crystal, symmetry, method, result
triclinic NaLaP2Se6, "P-1, triclinic", r2SCAN+rVV10, energy of formation -0.95 eV per atom
YRh2Zn4, P42/mnm, r2SCAN meta-GGA, absorption of a small sphere in water (400 to 700 nm) 17 μm²/μm³; absorption of a small sphere in water (700 to 1350 nm) 4.8 μm²/μm³
monoclinic K3NaHf2Se6, "C2/m, monoclinic", r2SCAN with spin–orbit coupling, valence spin splitting 0.00 meV; valence spin splitting coefficient α 0.00 eV Å; conduction spin splitting 0.00 meV; conduction spin splitting coefficient α 0.00 eV Å
monoclinic Fe4O5F3, "Pc, monoclinic", r2SCAN+U shifted to the HSE06 gap, calculated onset above band gap 0.01 eV; onset of direct absorption at 10 per μm 2.15 eV; direct absorption at 589 nm 0.00 per μm; efficiency of an ideal solar cell 0.5 μm thick by direct absorption 20.4 %
orthorhombic SrNiIn4, "Cmcm, orthorhombic", r2SCAN meta-GGA, states at the Fermi level 0.37 per eV per atom
RbNa2HgF8, P-1, r2SCAN meta-GGA, net moment 0.00 μB per atom
Ca6Zn5Ge, Cmmm, r2SCAN meta-GGA, states at the Fermi level per eV per atom of its element (Ca 3d) 0.47; states at the Fermi level per eV per atom of its element (Zn 3d) 0.004; states at the Fermi level per eV per atom of its element (Ge 4s) 0.023; states at the Fermi level per eV per atom of its element (Ge 4p) 0.24
tetragonal Fe2RhAu, "I4/mmm, tetragonal", r2SCAN meta-GGA, mean interband ε2 from 800 to 2500 nm 23